Simulation summary

optB88-vdW//rev-vdW-DF2 predicts that Sc(CH3NC(CH3)NCH2) adsorbed on Al/Sc-terminated Al3Sc(111) precovered with 12.1 N per nm² (slab cell with a surface area of 1.16 nm²) (remark: the same calculation in rev-vdW-DF2 missed its lab check on clean surfaces; the surface itself rearranges; the layer rearranges into a lower form than its reference; the layer has a lower arrangement that the search missed; may include a further rebuilding of the surface) has a formation energy (against Sc(s), CH4(g), NH3(g) and H2(g)) of -0.38 eV.
RPBE//rev-vdW-DF2 gives Ru(10-15) with adsorbed cyclo-C(CH2CH3)(O)CCCCH (remark: the same calculation in rev-vdW-DF2 missed its lab check) a formation energy (against CH4(g), H2O(g) and H2(g)) of 9.48 eV.